DFT results

- amorphous SiO2 with 4.1 OH per nm², carrying the product of O-H* + Ru(C6H6)(chd) → O-Ru(C6H6)(chd·H)*, H2 adsorbed, 10 Pa gas pressure, 1.45 nm² cell: transition-state theory on ωB97M-V//r2SCAN+rVV10 (remark: not checked against measurements; one patch of a glass that a learned potential made; the precursor's own reaction is doubtful; the reference surface relaxed to a lower form; the slab has a lower form) lg θ_eq for molecular adsorption at 250 °C, with no reactions considered -8.0